{"formula": "a shorted capacitor of tetragonal (P4mm) PbZr0.5Ti0.5O3 (001) between Ru(0001) electrodes", "case": "11 cation planes thick, ending in PbO, ordered alloy, hcp Ru strained to fit the film, single domain", "xc": "r2SCAN+rVV10", "remark": "not checked against measurements", "bulk value of the average out-of-plane cation–anion polar shift [Å]": 0.42}